dehydrated amorphous SiO2 with strained, exposed Si sites and 1.4 free OH/nm², C atom (in C5H7O2; bonded to 3 H and C; C-C 1.49 Å) of reacted acetylacetone (enol) (split into C5H7O2 (on Si) and H (on O)), surface concentration Γ = 0.69 nm⁻² | r2SCAN ΔSCF on r2SCAN+rVV10 geometries (remark: not checked against measurements; one small patch, and a learned potential made the glass; the surface is metastable, as it has a lower form; other products may be lower) | carbon 1s core-electron binding energy shift (ΔCEBE) relative to the C site bonded to 3 H and one C in gaseous H(acac), 1.50 Å from its non-hydrogen neighbor 0.21 eV | initial-state part of the C 1s shift (relative to C bonded to 3 H and C in gaseous Hacac, 1.50 Å from its heavy neighbour) 1.03 eV | final-state (screening) part of the C 1s shift (relative to C bonded to 3 H and C in gaseous Hacac, 1.50 Å from its heavy neighbour) -0.82 eV